Calculated properties

## Ca$_{3}$Al (Pm-3m)
HISS results
mean Fermi velocity: 2.952 10⁵ m/s